Calculated properties

Calculations on Hf<sub>2</sub>MoAg in P4/mmm, No. 123 with PET-MAD-S 1.6 (machine-learned potential) yield a lowest zone-centre optic mode frequency (negative when imaginary) of 81.47 cm^-1. With r2SCAN, we obtain for Ba2Sb in I4/mmm (-0.5% uniaxial strain along [110]) a mean atomic volume of 43.5 Å³/atom. With PBE0, we obtain for KTl<sub>2</sub>InBr<sub>4</sub> in P2/m, No. 10 (biaxial ε<sub>∥</sub> = -2.4%, (100) plane) a computed bandgap of 2.97 eV. Calculations on TiRh<sub>3</sub> in Pm-3m, No. 221 (-1.5% [111] uniaxial strain) with BEEF-vdW yield a lowest zone-centre optic mode frequency (negative when imaginary) of 161.6 cm^-1. With r2SCAN+rVV10, we obtain for SnMo<sub>2</sub>S<sub>5</sub>Se in Cm, No. 8 a maximum zone-centre phonon frequency ω<sub>max</sub> of the modelled cell of 453.2 cm^-1. Calculations on InGa<sub>2</sub>N<sub>3</sub> in P3m1, No. 156 (biaxial ε<sub>∥</sub> = -1.2%, (0001) plane) with PBEsol+D3(BJ) yield a mean atomic volume of 12.5 Å³/atom. Calculations on CaMg<sub>5</sub>P<sub>4</sub> in P-3m1, No. 164 (biaxial ε<sub>∥</sub> = +1.6%, (0001) plane) with HSE06 yield a computed E<sub>g</sub> (direct) of 2.544 eV, an E<sub>strained</sub> − E<sub>unstrained</sub> of 4.850 meV/atom and a ⟨σ<sub>∥</sub>⟩ (tension positive) of 2.314 GPa. With r2SCAN, we obtain for Au2In2PbSb in R3m (remark: without LO-TO splitting) a highest-frequency Γ mode without LO–TO splitting of 125 cm^-1. With r2SCAN, we obtain for Zr<sub>2</sub>TiHfO<sub>8</sub> in C222, No. 21 a computed bandgap of 3.45 eV. Calculations on MgY<sub>2</sub>In in Fm-3m, No. 225 (fixed MgSc<sub>2</sub>In cell) with r2SCAN yield a D(E) averaged from about 0.2 eV below to about 0.2 eV above E<sub>F</sub> of 0.576 states/eV per atom and a mean Fermi velocity ⟨v<sub>F</sub>⟩ of 3.071 10⁵ m/s. Calculations on RbBiSeTe in R3m with r2SCAN+rVV10 yield a mean atomic volume of 34.8 Å³/atom. Calculations on Mn2VAl3 in P4/mmm with r2SCAN yield a magnetic moment of 0.91 Bohr magnetons per atom. With HSE06, we obtain for ZnLaScCd in I-4m2, No. 119 (fixed MgLaScCd cell) (remark: without LO-TO splitting) a highest-frequency Γ mode without LO–TO splitting of 134 cm^-1. With HSE06, we obtain for LiVCoAl in F-43m, No. 216 (+2.4% biaxial (001) strain at constant perpendicular cell length) a computed E<sub>g</sub> (direct) of 1.233 eV, an E<sub>strained</sub> − E<sub>unstrained</sub> of 14.62 meV/atom and a ⟨σ<sub>∥</sub>⟩ (tension positive) of 8.037 GPa. With r2SCAN, we obtain for Mg<sub>4</sub>PtCuGe<sub>2</sub> in P-6m2, No. 187 a ρ<sub>calc</sub> of 5.926 g cm⁻³, a nearest-neighbor distance averaged over all atoms of 2.674 Å, a unit cell dimension a of 4.346 Å, a lattice parameter c of 8.586 Å and an avg. NN distance at the Cu site (11 neighbors) of 2.786 Å. With MS-PBEl, we obtain for CdGaSbS in R3m, No. 160 a m<sub>h</sub>* (harmonic average over directions) of 0.088 m₀. Calculations on TiPtGa in P63/mmc with HSE06 yield a lowest zone-centre optic mode frequency (negative when imaginary) of 83.71 cm^-1. Calculations on Pt3Al in Pm-3m (-2.25% uniaxial strain along [111], other dimensions held) with r2SCAN yield a D(E) averaged from about 0.2 eV below to about 0.2 eV above E<sub>F</sub> of 0.624 states/eV per atom, a mean Fermi velocity ⟨v<sub>F</sub>⟩ of 4.095 10⁵ m/s, an E<sub>strained</sub> − E<sub>unstrained</sub> of 10.18 meV/atom and an axial stress under uniaxial loading (tensile positive) of -10.23 GPa. With PBEsol, we obtain for V2Sn in I4/mmm (at 6 GPa) a lowest zone-centre optic mode frequency (negative when imaginary) of 193.2 cm^-1. With HSE03, we obtain for Zr<sub>3</sub>PdAu<sub>5</sub>Al<sub>3</sub> in Imm2, No. 44 (remark: doubtful: the cell and its end members may not have kept one structure) a formation energy referenced to the Fm-3m phases of ZrAu<sub>2</sub>Al and ZrPd<sub>2</sub>Al of -14.94 meV/atom. Calculations on Mg2TiGeSe6 in R3 with PBEsol yield a bulk modulus B of 63 GPa. Calculations on VMn<sub>2</sub> in I4/mmm, No. 139 with PBEsol (remark: without LO-TO splitting) yield a highest-frequency Γ mode without LO–TO splitting of 344 cm^-1. With HISS+SOC, we obtain for Ba<sub>2</sub>Ag<sub>2</sub>SeTeH<sub>2</sub> in P4mm, No. 99 a computed E<sub>g</sub> (direct) of 2.503 eV, a m<sub>h</sub>* (harmonic average over directions) of 0.611 m₀, a G<sub>VRH</sub> of 21.37 GPa, a Hill-averaged Young's modulus of 54.19 GPa, a c<sub>11</sub> of 85.36 GPa and a c<sub>12</sub> of 19.38 GPa. Calculations on MgZn5O6 in P31m with PET-MAD-S 1.6+D3(BJ) (machine-learned potential) yield a bulk modulus B of 146 GPa. Calculations on LaSc<sub>2</sub>H<sub>3</sub>At<sub>6</sub> in Cm, No. 8 with rVV10 yield a m<sub>h</sub>* (harmonic average over directions) of 1.317 m₀, a G<sub>VRH</sub> of 10.93 GPa, a Hill-averaged Young's modulus of 29.12 GPa and a Poisson's ratio (Voigt–Reuss–Hill average) of 0.332. With mBEEF, we obtain for ordered In<sub>0.5</sub>Ga<sub>0.5</sub>Sb in P3m1, No. 156 a mean atomic volume of 32.3 Å³/atom. Calculations on InGa6P7 in R3m (-1% biaxial strain in the (0001) plane) with r2SCAN+rVV10 yield a mean atomic volume of 20.5 Å³/atom. With PBEsol, we obtain for SrCaPd<sub>2</sub>Au<sub>8</sub> in Imm2, No. 44 a polycrystalline longitudinal elastic wave velocity v<sub>l</sub> of 3.666 km/s, a v<sub>t</sub> (polycrystal) of 1.794 km/s and a Debye temperature Θ<sub>D</sub> from the average sound velocity of 221.5 K. Calculations on CaAuCuGe<sub>2</sub> in I-4m2, No. 119 with PBEsol yield a c<sub>33</sub> of 153.8 GPa, a c<sub>44</sub> of 13.72 GPa, a Poisson's ratio (Voigt–Reuss–Hill average) of 0.380, a polycrystalline longitudinal elastic wave velocity v<sub>l</sub> of 3.811 km/s, a v<sub>t</sub> (polycrystal) of 1.678 km/s and a Debye temperature Θ<sub>D</sub> from the average sound velocity of 213.1 K. With PBEsol, we obtain for BaPtSe in P6<sub>3</sub>/mmc, No. 194 an enthalpy of formation of -1.16 eV per atom. With LDA, we obtain for I in P2/c (+2% biaxial strain in the (001) plane) a lowest zone-centre optic mode frequency (negative when imaginary) of 39.98 cm^-1. Calculations on Na<sub>3</sub>Sr<sub>2</sub>CaAsSb<sub>2</sub> in Amm2, No. 38 with PET-OMat-S (machine-learned potential) yield an enthalpy of formation of -0.82 eV per atom.